freestanding (001)-oriented HfO2 thin film 6 cation layers thick, cut from the ferroelectric orthorhombic Pca2_1 phase, polar axis c, 1×2 cell, with 2 × (OH⁻ added on the positive face and H⁺ added on the negative face), doped with 1 Ce for Hf per 52 Å² cell, dopants in the outermost cation layer at the polarization's positive face by r²SCAN on r²SCAN+rVV10 geometries (remark: the same calculation in r2SCAN+rVV10 missed its lab check; includes a lasting rearrangement of the host with the dopants in the middle) -> segregation energy from the film's middle (negative if favorable) -0.891 eV per Ce